Computed values

## CO2* → CO* + O* over Ir(211) with a CO precoverage of 7.3 per nm², periodic surface cell of 1.09 square nanometres
harmonic transition-state theory on RPBE//rev-vdW-DF2 results
remark: the layer has a lower arrangement that the search missed; the barrier may be too high, as the path starts above the reactants' lowest state; counts from the reactant's rearranged layer
log10 of the reactive uptake coefficient at 300 °C, excluding site blocking by the layer: -17.4

## reaction Mo(HN(CH3)2)(N(CH3)2)3N* → Mo(N(CH3)2)3N* + HN(CH3)2* on Mo/N-terminated β-Mo2N(001)
RPBE//rev-vdW-DF2 results
remark: this method puts whole depositions too far uphill
reaction energy relative to isolated adsorbed species, without coadsorbate interactions: -2.33 eV

## diamond (C), substitutional beryllium adjacent to substitutional beryllium, charge 0, spin 1, about C3v symmetry, nucleus: C with 4 C at 1.54 to 1.55 Å, 2.46 Å from the atom with the most spin, mean of 3 alike
HSE06 results
¹³C hyperfine A-tensor eigenvalue closest to zero: 4.01 MHz
middle principal component of the carbon-13 HFC tensor (ordered by magnitude): 4.12 MHz
¹³C hyperfine tensor eigenvalue with the largest absolute value: 9.29 MHz
core contribution to A_iso(¹³C): -1.78 MHz

## amorphous phase of In-Ga-Zn-O with 3:2:1 cation stoichiometry, O atom (bonded to 2 In and 2 Ga; 2.53 Å from the defect) at an O vacancy holding one H (charge -1; as H on metal; the missing O was bonded to 2 In and 2 Ga; nearest metals Ga at 1.6 Å, Ga at 1.7 Å, In at 2.5 Å, In at 2.9 Å and In at 3.5 Å)
r2SCAN results
remark: such values missed their lab check; a learned potential made the glass; metals trap two of the electrons, and in HSE06 such forms are almost never as stable as charge +1; includes a lasting rearrangement of the glass
nuclear quadrupole coupling constant C_Q of ¹⁷O: 3.82 MHz
electric field gradient asymmetry parameter: 0.79

## pristine AlN(10-10), F atom (in F4Mo; bonded to Mo) of reacted MoF6 (split into F4Mo (on Al and N) and 2 × F (on Al)), surface concentration Γ = 1.08 nm⁻²
r2SCAN+rVV10 results
remark: other products may be lower
F–Mo bond length: 1.83 Å
Δz above the uppermost heavy atom of the adsorbate-free surface: 3.1 Å

## hydroxylated monoclinic ZrO2(-111), with 4.5 bridging OH per nm², surface Zr atom (bonded to 6 O, and to C of the adsorbate; 1.8 Å below the adsorbate-free surface's top heavy atom) beside reacted CF2 (split into CHFO (with OH from the slab, on Zr) and F (on Zr)), coverage 0.75 per nm²
r2SCAN on r2SCAN+rVV10 geometries results
remark: other products may be lower
ground-state partial charge on Zr from Bader analysis: 2.61 e
Q_Bader of Zr (final state, incl. core-hole charge): 2.65 e

## wurtzite GaN (P63mc, No. 186), gallium-site indium adjacent to gallium-site zinc, charge 0, spin 1/2, about Cs symmetry, nucleus: Ga with 4 N at 1.93 to 1.96 Å, 1.95 Å from the atom with the most spin, mean of 2 alike
DD-PBE0 on HSE06 geometries results
remark: the isotropic part lacks core polarization
gallium-69 contact hyperfine constant: -72.9 MHz
dipolar hyperfine coupling T(⁶⁹Ga) (A∥ = A_iso + 2T): 2.12 MHz

## bare Cu(111) surface, Cl atom (bonded to W, and to Cu of the surface; one of 2 alike) of intact adsorbed WCl5, surface concentration Γ = 1.14 nm⁻²
r2SCAN+rVV10 results
remark: may be in another magnetic state
Cl–W bond length: 2.40 Å
Cl–Cu bond length to the surface: 2.35 Å
Δz above the uppermost heavy atom of the adsorbate-free surface: 2.4 Å

## V_O near an interface of HfO2/SiO2/Si(001), 2.3 Å into the amorphous SiO2 from interface 3, the second interface of SiO2 with HfO2, at a site bonded to 2 Si, Fermi level at the VBM of Si, against O2 molecules
HISS results
remark: one site in one model; not converged with the cell's size; not checked against measurements
E^f (q = +1): 6.91 eV

## SiH4(ads) on C54-TiSi2(111) (Si-term., 6.6 I/nm² preadsorbed), periodic surface cell of 1.36 square nanometres
rev-vdW-DF2 results
remark: the surface itself rearranges; an adsorbed state may be short-lived
Si–H bond length in the adsorbate: 1.49 Å

## polar orthorhombic Hf0.5Zr0.5O2(111) thin film (space group Pca2_1) with platinum (111) top and bottom electrodes shorted together, 6 cation planes thick, ordered alloy, fcc Pt strained to fit the film, abrupt single-domain model, polarization counted from cubic fluorite, polarized from bottom to top, with one O vacancy just under cation plane 6 from the bottom (by its place in the cubic fluorite), on a site that is fourfold in the bulk, one per 45 Å², neutral cell
PBEsol on r2SCAN+rVV10 geometries results
remark: not checked against measurements; an electrode reconstructed; includes a slide or shear of the stack; includes the electrode's rearranging
ΔE_vac (ref. O2, 0 K, uncorrected): 4.68 eV

## zincblende InP (F-43m, No. 216), phosphorus-site carbon adjacent to the phosphorus vacancy, most favourable atomic arrangement for each defect charge
HSE06 results
defect level E(+2/0) − E_v, hydrostatic strain with ΔV/V₀ = -1.5%: 0.362 eV
defect level E(+2/0) − E_v, hydrostatic strain with ΔV/V₀ = +1.5%: 0.577 eV
defect level (+2/0) above E_v with -2% biaxial strain in the (001) plane, in the energetically preferred orientation: 0.230 eV
defect level (+2/0) above E_v with +2% biaxial strain in the (001) plane, in the energetically preferred orientation: 0.461 eV
ε(+2/0) − E_VBM for the lowest-energy orientation under [110] uniaxial stress at -1% strain: 0.359 eV
ε(+2/0) − E_VBM for the lowest-energy orientation under [110] uniaxial stress at +1% strain: 0.468 eV

## Ta2O5 with an amorphous structure, reaction Ta-O + H2S → Ta-SH + H-O of one molecule with one Ta-O bond, transition state for one 1.84 Å Ta–O bond chosen for a low TS energy, attacked Ta bonded to 6 O, leaving O bonded to 2 Ta with a bond angle of 141°
r2SCAN+rVV10 results
remark: a learned potential made the glass; other bonds change too; the attacked bond doesn't fully break; a higher saddle may lie on the way
QTAIM charge of the attacked Ta center: 3.00 e
net atomic charge of the leaving O from Bader analysis: -1.28 e
Bader charge on the S atom of the molecule: -0.42 e
Bader charge on the transferred H atom: 0.64 e

## amorphous phase of In-Ga-Zn-O with 10:1:1 cation stoichiometry, O atom (bonded to 3 In; 3.98 Å from the defect) at an O vacancy holding one H (charge +1; as H on metal; the missing O was bonded to 3 In and 1 Zn; nearest metals In at 2.2 Å, In at 2.3 Å, Zn at 2.7 Å, In at 2.7 Å and Zn at 3.6 Å)
r2SCAN results
remark: such values missed their lab check; a learned potential made the glass
nuclear quadrupole coupling constant C_Q of ¹⁷O: 4.59 MHz
electric field gradient asymmetry parameter: 0.61

## periclase (MgO), oxygen-site carbon, μ_tot(q = 0) = 2 μB, μ_tot(q = -1) = 1 μB
r2SCAN results
remark: such values missed their lab check
reorganisation energy λ for q = 0, starting at the q = -1 equilibrium geometry: 1.15 eV
Huang–Rhys S of the final charge state 0 after a vertical transition at the geometry of charge state -1: 17
effective phonon frequency ħΩ for charge state 0 in the 0/-1 configuration coordinate diagram: 57 meV
reorganisation energy λ for q = -1, starting at the q = 0 equilibrium geometry: 1.18 eV
Huang–Rhys S of the final charge state -1 after a vertical transition at the geometry of charge state 0: 18
effective phonon frequency ħΩ for charge state -1 in the 0/-1 configuration coordinate diagram: 59 meV

## a-In-Ga-O (cation ratio In:Ga = 1:2), O atom (bonded to 1 In and 2 Ga; 2.95 Å from the defect) (the higher in coupling of 2 such) at an O vacancy holding one H (charge +1; as H on metal; the missing O was bonded to 2 In and 1 Ga; nearest metals Ga at 1.9 Å, In at 2.7 Å, Ga at 3.0 Å, Ga at 3.2 Å and In at 3.2 Å)
HSE06 on r2SCAN geometries results
remark: such values missed their lab check; a learned potential made the glass
nuclear quadrupole coupling constant C_Q of ¹⁷O: 5.94 MHz

## amorphous phase of In-Ga-Zn-O with 3:1:1 cation stoichiometry, In atom (bonded to 5 O; 3.11 Å from the defect) at an O vacancy (charge +2; the missing O was bonded to 2 In and 1 Ga; nearest metals Ga at 2.1 Å, In at 2.2 Å, In at 2.3 Å, In at 3.1 Å and Zn at 3.4 Å)
r2SCAN results
remark: such values missed their lab check, which had only other elements; a learned potential made the glass
¹¹⁵In NMR quadrupolar coupling parameter C_Q: -126 MHz
electric field gradient asymmetry parameter: 0.85

## acetic acid adsorbed on clean Nb(110), adsorbed without dissociation, 0.81/nm²
vdW-DF2 results
remark: the same calculation in r2SCAN+rVV10 missed its lab check; at best metastable, as a reacted form is lower in r2SCAN+rVV10
ΔE_ads (negative means binding): -1.69 eV

## a-In-Ga-O (cation ratio In:Ga = 1:1), O atom (bonded to 1 In and 2 Ga; to 1 In and 3 Ga without the defect; 3.58 Å from the defect) at interstitial H (charge +1; as a hydroxyl; nearest metals Ga at 2.3 Å, Ga at 2.5 Å, In at 2.7 Å, In at 2.8 Å and Ga at 3.3 Å)
LAK on r2SCAN geometries results
remark: such values missed their lab check; a learned potential made the glass; includes a lasting rearrangement of the glass
nuclear quadrupole coupling constant C_Q of ¹⁷O: 4.86 MHz

## fourth transition state in the aqueous cleavage of the Si-H bond of SiF3-H by HF2⁻ with NH4⁺, 3 further explicit waters, etchant at 1 mol/L, its parts already together, associative path; at this point: Si-F forms and H transfer
B3LYP-D4/C-PCM results
Si-H bond distance (bond to the leaving group): 1.476 Å
magnitude of the imaginary frequency ν‡: 89 cm^-1
d(Si–F) of the forming bond: 2.375 Å
angle between the incoming and leaving groups at the reaction center: 78 deg

## amorphous In-Ga-Zn oxide (In:Ga:Zn = 1:3:6), O atom (bonded to 1 In, 1 Ga and 2 Zn; 3.49 Å from the defect) at interstitial H (charge +1; as a hydroxyl; nearest metals Zn at 2.2 Å, Zn at 2.4 Å, Ga at 2.4 Å, In at 2.7 Å and Zn at 2.8 Å)
LAK on r2SCAN geometries results
remark: such values missed their lab check; a learned potential made the glass
nuclear quadrupole coupling constant C_Q of ¹⁷O: 2.59 MHz

## triclinic ordered GeSe0.25S0.75 (P-1, No. 2), magnesium at an interstitial site, ordered compound, μ_i set to the pure elements
rev-vdW-DF2 with HSE06 band edges results
remark: a lower state may be missing; the guest may have taken a host atom's site; not checked against measurements
formation energy with the Fermi level at midgap: 0.08 eV
ground-state defect charge for E_F − E_V = E_g/2: 0.00 e

## vapour-phase abstraction Al(CH3CH(CH3)O)(CH3)2 + F → Al(CH3CH(CH2)O)(CH3)2 + HF
collision theory for hard spheres 5 Å across results
remark: not checked against measurements; no saddle was found, and the real rate may be far lower; the pair may be trapped as a complex
upper limit to log₁₀ k at 100 °C (high-pressure limit, k in cm³ molecule⁻¹ s⁻¹): -9.3
upper limit to log₁₀ k at 200 °C (high-pressure limit, k in cm³ molecule⁻¹ s⁻¹): -9.2
upper limit to log₁₀ k at 300 °C (high-pressure limit, k in cm³ molecule⁻¹ s⁻¹): -9.2
upper limit to log₁₀ k at 400 °C (high-pressure limit, k in cm³ molecule⁻¹ s⁻¹): -9.1

## α-Al2O3 (R-3c, No. 167), aluminum-site germanium adjacent to aluminum-site lanthanum, charge 0, spin 1/2, about C1 symmetry, nucleus: O with 2 Al at 1.81 to 1.94 Å, 1 Ge at 1.98 Å and 1 La at 2.15 Å, 1.98 Å from the atom with the most spin
r2SCAN on HSE06 geometries results
remark: this charge is never the stable one; in a test radical the isotropic part was over 25% off the all-electron value
¹⁷O A_iso: -39.9 MHz
¹⁷O dipolar hyperfine coupling T (A∥ = a_iso + 2T): -10.4 MHz